Simulation summary

rocksalt magnesium monoxide, zinc-on-magnesium substitution, charge +1, spin 1/2, about D2h symmetry, nucleus: Mg with 6 O at 2.07 to 2.13 Å, 2.13 Å from the atom with the most spin, mean of 4 alike by hybrid DFT (HSE06) (remark: the sign means little, as η is near 1) => ²⁵Mg nuclear quadrupole coupling constant 1.09 MHz, quadrupolar asymmetry parameter ηQ 0.92